Within LAK on r²SCAN geometries, a Ga atom (bonded to 4 O; 3.26 Å from the defect) at an O vacancy holding two H (charge +2; as one H on metal and a hydroxyl; the missing O was bonded to 3 In and 1 Zn; nearest metals In at 1.8 Å, Zn at 2.0 Å, In at 2.4 Å, In at 2.6 Å and Ga at 3.5 Å) in amorphous InGaZnO4 (remark: such values missed their lab check; a learned potential made the glass; includes a lasting rearrangement of the glass) is found to have a ⁷¹Ga QCC (C_Q) of 12.3 MHz.
Within r²SCAN with semicore states, a Ga atom (bonded to 5 O at 1.83 to 2.28 Å) in amorphous Ga2O3 (defect-free, quenched sample 2) (remark: such values missed their lab check; a learned potential made the glass) is found to have a ⁷¹Ga QCC (C_Q) of -16.6 MHz.
Within r²SCAN, a Ga atom (bonded to 4 O; 3.43 Å from the defect) at an O vacancy holding one H (charge +1; as H on metal; the missing O was bonded to 3 Ga; nearest metals Ga at 1.9 Å, Ga at 2.1 Å, Ga at 2.3 Å, In at 3.0 Å and Ga at 3.4 Å) in non-crystalline In-Ga oxide of metal composition In:Ga = 1:5 (remark: such values missed their lab check; a learned potential made the glass) is found to have a ⁷¹Ga QCC (C_Q) of 12.6 MHz and a quadrupole asymmetry parameter η of 0.51.
Within HSE06 on r²SCAN geometries, a Ga atom (bonded to 4 O; 3.82 Å from the defect) at interstitial H (charge -1; as a hydroxyl; nearest metals Ga at 2.4 Å, Zn at 2.4 Å, Ga at 2.7 Å, Ga at 2.9 Å and Ga at 2.9 Å) in non-crystalline Ga-Zn oxide of metal composition Ga:Zn = 2:1 (remark: such values missed their lab check; a learned potential made the glass; metals trap two of the electrons, and in HSE06 such forms are almost never as stable as charge +1; includes a lasting rearrangement of the glass) is found to have a ⁷¹Ga QCC (C_Q) of 16.5 MHz.
Within r²SCAN with semicore states, a Ga atom (bonded to 4 O at 1.81 to 1.90 Å) in amorphous oxide with a metal composition of In:Ga:Zn = 3:2:1 (quenched, defect-free, sample ID 2) (remark: such values missed their lab check; a learned potential made the glass) is found to have a ⁷¹Ga QCC (C_Q) of 19.1 MHz.
A Ga atom (bonded to 5 O; 3.95 Å from the defect) at interstitial H (charge +1; as a hydroxyl; nearest metals In at 2.7 Å, In at 2.7 Å, In at 2.7 Å, Ga at 3.0 Å and In at 3.3 Å) in non-crystalline In-Ga oxide of metal composition In:Ga = 1:1 was studied in HSE06 on r²SCAN geometries (remark: such values missed their lab check; a learned potential made the glass), where its ⁷¹Ga QCC (C_Q) equals 9.9 MHz.
Within HSE06 on r²SCAN geometries, a Ga atom (bonded to 4 O at 1.81 to 1.90 Å) (the higher in coupling of 2 such) in amorphous oxide with a metal composition of In:Ga:Zn = 1:3:2 (quenched, defect-free, sample ID 2) (remark: such values missed their lab check; a learned potential made the glass) is found to have a ⁷¹Ga QCC (C_Q) of -8.0 MHz.
A Ga atom (with a share of the trapped electrons; neighbours O at 1.82, 1.91, 2.02 and 2.03 Å; nearest metal In at 2.85 Å; 1.67 Å from the defect) at an O vacancy (charge 0; the missing O was bonded to 1 In, 1 Ga and 2 Zn; nearest metals Ga at 1.7 Å, In at 1.8 Å, Zn at 1.9 Å, Zn at 2.8 Å and Zn at 2.9 Å) in amorphous oxide with a metal composition of In:Ga:Zn = 5:1:6 was studied in HSE06 on r²SCAN geometries (remark: such values missed their lab check; a learned potential made the glass), where its ⁷¹Ga QCC (C_Q) equals -10.4 MHz and its quadrupole asymmetry parameter η equals 0.56.
Within r²SCAN, a Ga atom (neighbours O at 1.83, 1.89, 1.95 and 2.01 Å; H at 1.82 Å; nearest metal In at 3.03 Å; 1.82 Å from the defect) at interstitial H (charge -1; as H on metal; nearest metals Ga at 1.8 Å, In at 1.9 Å, Ga at 2.8 Å, In at 3.1 Å and In at 3.3 Å) in amorphous oxide with a metal composition of In:Ga:Zn = 2:2:1 (remark: such values missed their lab check; a learned potential made the glass; usually not the lowest form at this charge) is found to have a ⁷¹Ga QCC (C_Q) of 10.8 MHz and a quadrupole asymmetry parameter η of 0.73.